Computed values

thermal ALD of CoSi2 on Si-terminated CoSi2(111) from Co(iPr-amd)2, then SiH3N(CH3)2 (doses: 10 Pa for 2 s then 100 Pa for 10 s, with 5 s purges, iPr-amd: N,N'-diisopropylacetamidinate) was studied in a mean-field microkinetic model on rev-vdW-DF2 (worse than guessing on published processes) (remark: this model missed its lab check; growth from the precursor alone may be false; the precursor already loosens a ligand as it lands; the model has no sink for the precursor's carbon, so any that stays limits growth; saturation is unsure, as dense layers rebuild the surface; unlimited, CVD-like growth from an endless supply of gas, with solid C favoured; not yet steady), where its net Co growth per cycle at 300 °C equals 0.61 atoms/nm² and its net Si growth per cycle at 300 °C equals 1.2 atoms/nm².
Within a mean-field microkinetic model on rev-vdW-DF2 (worse than guessing on published processes), thermal ALD of Co on Co(0001) using Co(CO)<sub>3</sub>(NO) and CH<sub>3</sub>CH<sub>2</sub>OH (doses: 10 Pa for 2 s then 100 Pa for 10 s, with 5 s purges) (remark: this model missed its lab check; may miss an oxide, with no Hubbard U; the model has no sink for the precursor's carbon, so any that stays limits growth; no growth of Co, with solid CoN (which is unstable to its elements at 300 °C, and so stands for an impure film) favoured; that may be false, as this functional puts deposition too far uphill) is found to have a net Co growth per cycle at 100 °C of 0.00 atoms/nm².
Within a mean-field microkinetic model on r2SCAN+rVV10//rev-vdW-DF2 (worse than guessing on published processes), CoCp2/SiH<sub>4</sub>/H<sub>2</sub> thermal ALD of CoSi on Co/Si-terminated CoSi(100) (doses: 10 Pa for 2 s then 100 Pa for 10 s then 100 Pa for 10 s, with 5 s purges) (remark: this model missed its lab check; growth from the precursor alone may be false; the model has no sink for the precursor's carbon, so any that stays limits growth; the slab's lower magnetic state isn't used; no growth of CoSi; that may be false, as this functional puts deposition too far uphill) is found to have a net Co growth per cycle at 100 °C of 0.00 atoms/nm², a net Si growth per cycle at 100 °C of 0.00 atoms/nm², a net Co growth per cycle at 200 °C of 0.00 atoms/nm², a net Si growth per cycle at 200 °C of 0.00 atoms/nm², a net Co growth per cycle at 300 °C of 0.00 atoms/nm² and a net Si growth per cycle at 300 °C of 0.00 atoms/nm².
the Co<sub>2</sub>(CO)<sub>8</sub>/Al(CH<sub>3</sub>CH(CH<sub>2</sub>)CH<sub>3</sub>)3 thermal ALD process for CoAl on Al/Co-terminated CoAl(110) (doses: 10 Pa for 2 s then 100 Pa for 10 s, with 5 s purges) was studied in a mean-field microkinetic model on rev-vdW-DF2 (worse than guessing on published processes) (remark: this model missed its lab check; growth from the precursor alone may be false; the model has no sink for the precursor's carbon, so any that stays limits growth; by-products leave only because the model's crowding weakens their binding; unlimited, CVD-like growth from an endless supply of gas, off the film's composition, with solid C favoured), where its net Co growth per cycle at 200 °C equals 260 atoms/nm².